Computed values

crystal & symmetry & theory & atomic volume [Å^3/atom] \\
\hline
NiCo5Sc2B4 & Cmmm, #65 & GGA-PBEsol & 10 \\